{"compound": "Hg2Zn3Te5", "space_group": "Cm", "method": "SevenNet-l3i5 (machine-learned potential)", "volume [Å³/atom]": 32}
{"compound": "trigonal SnPbGeBr6", "space_group": "P312", "method": "r2SCAN+rVV10", "volume [Å³/atom]": 33}